Computed values

CO2 adsorbed on hydroxylated bixbyite In2O3(111), with 3.4 bridging OH per nm², coverage 0.56 per nm², intact; ωB97M-V//r2SCAN+rVV10 (remark: not checked against measurements; a bond of the surface opens); E_ads (negative for stable adsorption) -1.01 eV
SnS2/Al2Se3 heterobilayer with polar α-In2Se3-type Al2Se3, 1×1-on-1×1 heterostructure, misfit strain in the polar layer, its tetrahedral side in contact, its dipole directed toward SnS2; r2SCAN+rVV10 (remark: not checked against measurements; rough, as the gap is nearly or fully closed); binding energy between the layers 16.09 meV/Å²; vertical separation between the closest atomic planes of neighboring layers 3.220 angstrom; out-of-plane electrostatic potential difference Δφ, vacuum above minus below 1.419 V; interfacial electron transfer from the polar layer to the SnS2 layer 14.33 ×10¹² cm⁻²